AlCu4Ti (space group Cmmm, #65) by TM -> density of states within about 0.2 eV of the Fermi level 0.303 states/eV per atom
Cu2MnSe4Si (space group I-42m, #121) by DFT-LDA -> lowest optical phonon at the zone centre (negative if imaginary) 54.48 cm⁻¹
Sn3TeSeI2 (space group Cm) by DFT-LDA -> bulk modulus 24 GPa
F6FeInPb (space group P3m1, #156) by PBE0 -> largest spin moment on one atom 4.225 μB